[r²SCAN] Y2FeSi2 [No. 12]: density = 4.95 g cm⁻³, energy above the convex hull of competing phases = 23 meV per atom, energy of cohesion = 5.15 eV per atom, total density of states (TDOS) at EF = 0.41 per eV per atom